At the HISS level, interstitial O in amorphous In-Ga oxide (In:Ga = 1:1) (at a site where it rests at charge 0 as a peroxide ion, with O bonded to In at 2.17 Å, In at 2.19 Å, and O bonded to Ga at 1.96 Å, Ga at 2.20 Å, In at 2.29 Å) (remark: a learned potential made the glass; not checked against measurements, and a related check on crystals missed; a single hole may be bound too weakly; one site in one model) shows an effective correlation energy U of -1.21 eV.
According to r²SCAN, a-In-Ga-O (In:Ga = 1:2) containing an O_i defect (at a site where it rests at charge 0 as a peroxide ion, with O bonded to Ga at 1.90 Å, Ga at 2.05 Å, and O bonded to Ga at 1.97 Å, Ga at 2.01 Å) (remark: a learned potential made the glass; not checked against measurements, and a related check on crystals missed; a single hole may be bound too weakly; one site in one model; includes a lasting rearrangement of the glass) has an effective correlation energy U of -0.45 eV.
According to HSE, a peroxide-type STH defect (q = +2) in a-InGaZnO₄ (3 K/ps quench) (on atoms within a few Å of an O site at the top of the valence band, originally bonded to Ga at 1.82 Å, Zn at 1.89 Å, Zn at 1.90 Å) (remark: a learned potential made the glass; not checked against measurements, and a related check on crystals missed; a single hole may be bound too weakly; one site in one model; includes a lasting rearrangement of the glass) has an effective correlation energy U of -0.54 eV.
At the HSE level, a-Ga-Zn-O (Ga:Zn = 5:1) containing an O_i defect (at a site where it rests at charge 0 as a peroxide ion, with O bonded to Ga at 1.88 Å, Zn at 2.33 Å, and O bonded to Ga at 1.96 Å, Zn at 2.05 Å) (remark: a learned potential made the glass; not checked against measurements, and a related check on crystals missed; a single hole may be bound too weakly; one site in one model) shows an effective correlation energy U of -0.96 eV.
According to TASK, a Si vacancy near the interface of SiO₂ on the (0001) and (000-1) faces of 4H-SiC (1.3 Å into the 4H-SiC from interface 2, the C face, (000-1), of 4H-SiC against SiO2, at a site bonded to 4 C) (remark: one site in one model; the defect moves or rebonds away from this site; the same calculation in HSE06 missed its lab check) has an effective correlation energy U (charge +1) of 1.43 eV, an effective correlation energy U (charge 0) of -0.12 eV and an effective correlation energy U (charge -1) of 0.99 eV.
At the HSE level, a-In-Ga-O (In:Ga = 3:1) containing an O_i defect (at a site where it rests at charge 0 as a peroxide ion, with O bonded to In at 2.12 Å, In at 2.13 Å, In at 2.63 Å, and O bonded to In at 2.16 Å, In at 2.41 Å, In at 2.54 Å) (remark: a learned potential made the glass; not checked against measurements, and a related check on crystals missed; a single hole may be bound too weakly; one site in one model) shows an effective correlation energy U of -0.98 eV.
At the HISS level, a-In-Ga-Zn-O (In:Ga:Zn = 2:1:3) containing an O_i defect (at a site where it rests at charge 0 as a peroxide ion, with O bonded to Zn at 1.99 Å, Zn at 2.01 Å, Zn at 2.41 Å, and O bonded to Zn at 2.05 Å, Zn at 2.18 Å, In at 2.27 Å) (remark: a learned potential made the glass; not checked against measurements, and a related check on crystals missed; a single hole may be bound too weakly; one site in one model; includes a lasting rearrangement of the glass) shows an effective correlation energy U of -0.80 eV.
At the DD-PBE0 level, a-In-Ga-Zn-O (In:Ga:Zn = 1:2:1) containing an O_i defect (at a site where it rests at charge 0 as a peroxide ion, with O bonded to Ga at 1.91 Å, Ga at 2.11 Å, and O bonded to Ga at 1.95 Å, Zn at 2.03 Å) (remark: a learned potential made the glass; not checked against measurements, and a related check on crystals missed; a single hole may be bound too weakly; one site in one model; includes a lasting rearrangement of the glass) shows an effective correlation energy U of -1.15 eV.
At the DD-PBE0 level, a substitutional nitrogen impurity (N_O) in amorphous In-Ga-Zn-O of composition In:Ga:Zn = 3:2:1 (at an O site originally bonded to In at 2.08 Å, In at 2.13 Å, In at 2.27 Å) (remark: a learned potential made the glass; not checked against measurements, and a related check on crystals missed; a single hole may be bound too weakly; one site in one model) shows an effective correlation energy U of -0.45 eV.
According to HISS, a trivalent silicon defect bonded to three Si atoms near the interface of Al₂O₃/SiO₂ on Si(001) (0.7 Å into the Si from interface 4, the lower (001) face of Si against SiO2) (remark: one site in one model; the same calculation in HSE06 failed its lab check) has an effective correlation energy U (charge 0) of 1.15 eV.
According to HSE, interstitial oxygen near the interface between amorphous Al₂O₃ and the underlying amorphous InGaZnO₄ (2.3 Å into the amorphous InGaZnO4 from interface 1, bonded to 2 O at charge +2, bonded to 2 Ga + 1 Zn at charge -2) (remark: one site in one model; includes a wider rearrangement of the stack; the defect moves or rebonds away from this site; not converged with the cell's size; this method missed its lab check) has an effective correlation energy U (charge -1) of -0.41 eV.
At the TASK level, near-interfacial V_O in an amorphous HfO₂/InGaZn₄O₇ bilayer, both layers amorphous (2.9 Å into the amorphous InGaZn4O7 from interface 2, at a site bonded to 1 Ga + 3 Zn) (remark: one site in one model; a lower structure may be missing; the same calculation in HSE06 missed its lab check) shows an effective correlation energy U (charge +1) of -0.38 eV.
According to HSE06 (relaxed in HSE06), a substitutional nitrogen impurity (N_O) in amorphous In-Ga-Zn-O of composition In:Ga:Zn = 2:3:1 (at an O site originally bonded to Ga at 1.87 Å, In at 2.12 Å, In at 2.14 Å) (remark: a learned potential made the glass; not checked against measurements, and a related check on crystals missed; one site in one model) has an effective correlation energy U of -0.22 eV.
At the TASK level, a Si vacancy near the interface of HfO2/SiO2 on Si0.75Ge0.25(001) strained to Si (7.3 Å into the Si0.75Ge0.25 from interface 1, the upper (001) face of Si0.75Ge0.25 against SiO2, at a site bonded to 2 Ge + 2 Si) (remark: one site in one model; a nearby site is lower; a lower state of another sort isn't counted; not converged with the cell's size; the same calculation in HSE06 missed its lab check) shows an effective correlation energy U (charge +1) of 0.40 eV and an effective correlation energy U (charge 0) of 0.49 eV.
At the HSE level, Si dangling-bond defect of the Si_2O≡Si type near the interface of HfSiO₄ on Si(001) (0.6 Å into the Si from interface 2, the lower (001) face of Si against HfSiO4) (remark: one site in one model; a nearby site is lower; a lower state of another sort isn't counted; this method failed its lab check) shows an effective correlation energy U (charge 0) of 0.77 eV.
According to HSE06 (relaxed in HSE06), a-In-Zn-O (In:Zn = 2:1) containing an O_i defect (at a site where it rests at charge 0 as a peroxide ion, with O bonded to In at 2.22 Å, In at 2.25 Å, and O bonded to In at 2.22 Å, In at 2.31 Å, Zn at 2.40 Å) (remark: a learned potential made the glass; not checked against measurements, and a related check on crystals missed; one site in one model) has an effective correlation energy U of -0.72 eV.
According to DD-PBE0, holes self-trapped as a peroxide in the +2 charge state in amorphous gallium zinc oxide (Ga:Zn atomic ratio 1:1) (on atoms within a few Å of an O site at the top of the valence band, originally bonded to Zn at 1.90 Å, Zn at 1.91 Å, Zn at 1.93 Å) (remark: a learned potential made the glass; not checked against measurements, and a related check on crystals missed; a single hole may be bound too weakly; one site in one model) has an effective correlation energy U of -0.62 eV.
At the r²SCAN level, a-In-Ga-Zn-O (In:Ga:Zn = 1:3:2) containing an O_i defect (at a site where it rests at charge 0 as a peroxide ion, with O bonded to Ga at 1.92 Å, Zn at 2.12 Å, and O bonded to Ga at 1.89 Å, Zn at 2.00 Å) (remark: a learned potential made the glass; not checked against measurements, and a related check on crystals missed; a single hole may be bound too weakly; one site in one model) shows an effective correlation energy U of -0.42 eV.
According to DD-PBE0, the N dopant at the O site of amorphous In-Zn-O with cation ratio In:Zn = 1:5 (at an O site originally bonded to Zn at 1.98 Å, Zn at 2.01 Å, In at 2.16 Å, In at 2.23 Å) (remark: a learned potential made the glass; not checked against measurements, and a related check on crystals missed; a single hole may be bound too weakly; one site in one model) has an effective correlation energy U of -0.07 eV.
According to HSE, V_N near the SiO₂/Si₃N₄ interface (6.2 Å into the amorphous Si3N4 from interface 2, at a site bonded to 3 Si) (remark: one site in one model; this method missed its lab check) has an effective correlation energy U (charge -1) of 0.55 eV and an effective correlation energy U (charge -2) of -0.06 eV.
According to r²SCAN, the N dopant at the O site of amorphous In-Zn-O with cation ratio In:Zn = 1:3 (at an O site originally bonded to Zn at 1.92 Å, Zn at 2.15 Å, In at 2.17 Å, In at 2.43 Å) (remark: a learned potential made the glass; not checked against measurements, and a related check on crystals missed; a single hole may be bound too weakly; one site in one model; includes a lasting rearrangement of the glass) has an effective correlation energy U of 0.05 eV.
According to HISS, a trivalent silicon defect bonded to three Si atoms near the interface of ZrO₂/SiO₂ on Si(001) (0.6 Å into the Si from interface 1, the upper (001) face of Si against SiO2) (remark: one site in one model; the same calculation in HSE06 failed its lab check) has an effective correlation energy U (charge 0) of 1.09 eV.
According to HISS, N on O's site in amorphous Ga-Zn oxide (Ga:Zn = 2:1) (at an O site originally bonded to Ga at 1.83 Å, Ga at 1.94 Å, Zn at 2.09 Å) (remark: a learned potential made the glass; not checked against measurements, and a related check on crystals missed; a single hole may be bound too weakly; one site in one model; includes a lasting rearrangement of the glass) has an effective correlation energy U of 0.71 eV.
According to HSE06 (relaxed in HSE06), interstitial O in amorphous In-Ga-Zn oxide (In:Ga:Zn = 1:4:1) (mean over sites) (remark: a learned potential made the glass; not checked against measurements, and a related check on crystals missed) has an effective correlation energy U of -0.78 eV.
According to r²SCAN, interstitial O near the interface of amorphous HfO2 on amorphous InGaZnO4 (3.9 Å into the amorphous HfO2 from interface 1, bonded to 3 Hf + 1 O at charge +2, bonded to 3 Hf at charge -2) (remark: one site in one model; not converged with the cell's size; the same calculation in HSE06 missed its lab check) has an effective correlation energy U (charge +1) of 0.80 eV and an effective correlation energy U (charge 0) of 0.81 eV.
At the HISS level, a near-interface Ga dangling bond backed by three As, Al₂O₃ on In₀.₅Ga₀.₅As(110) (0.8 Å into the In0.5Ga0.5As from interface 2, the lower (110) face of In0.5Ga0.5As against Al2O3) (remark: one site in one model; the same calculation in HSE06 failed its lab check on Si and SiC) shows an effective correlation energy U (charge 0) of 0.09 eV.
At the HISS level, N on O's site in amorphous In-Ga-Zn oxide (In:Ga:Zn = 4:2:3) (at an O site originally bonded to In at 2.07 Å, In at 2.10 Å, In at 2.17 Å) (remark: a learned potential made the glass; not checked against measurements, and a related check on crystals missed; a single hole may be bound too weakly; one site in one model) shows an effective correlation energy U of 0.53 eV.
According to DD-PBE0, a substitutional nitrogen impurity (N_O) in amorphous In-Ga-Zn-O of composition In:Ga:Zn = 2:1:2 (at an O site originally bonded to Ga at 1.78 Å, Ga at 1.91 Å, In at 2.15 Å) (remark: a learned potential made the glass; not checked against measurements, and a related check on crystals missed; a single hole may be bound too weakly; one site in one model) has an effective correlation energy U of 0.13 eV.
At the TASK level, interstitial oxygen near the interface between amorphous SiO₂ and the underlying amorphous InGaZnO₄ (6.2 Å into the amorphous InGaZnO4 from interface 2, bonded to 1 In + 1 O + 1 Zn at charge +2, bonded to 2 Ga + 1 In + 1 Zn at charge -2) (remark: one site in one model; the defect moves or rebonds away from this site; not converged with the cell's size; an unsure charge correction; the same calculation in HSE06 missed its lab check) shows an effective correlation energy U (charge +1) of -0.02 eV.
According to HSE06 (relaxed in HSE06), a-In-Ga-Zn-O (In:Ga:Zn = 3:1:1) containing an O_i defect (at a site where it rests at charge 0 as a peroxide ion, with O bonded to Zn at 1.97 Å, Ga at 2.04 Å, and O bonded to In at 2.09 Å, In at 2.19 Å) (remark: a learned potential made the glass; not checked against measurements, and a related check on crystals missed; one site in one model) has an effective correlation energy U of -1.46 eV.
According to HSE, an O vacancy near the interface of Hf0.5Zr0.5O2/SiO2 on Si(001) (0.4 Å into the amorphous SiO2 from interface 3, the second interface of SiO2 with Hf0.5Zr0.5O2, at a site bonded to 1 Hf + 1 Si + 1 Zr) (remark: one site in one model; not converged with the cell's size; this method missed its lab check) has an effective correlation energy U (charge +1) of -2.10 eV.
At the r²SCAN level, oxygen vacancy (V_O) in the vicinity of the Al₂O₃/GaN(0001) interface (4.7 Å into the amorphous Al2O3 from interface 2, the N face, (000-1), of GaN against Al2O3, at a site bonded to 3 Al) (remark: one site in one model; includes a wider rearrangement of the stack; a lower structure may be missing; the same calculation in HSE06 missed its lab check) shows an effective correlation energy U (charge +1) of 0.41 eV.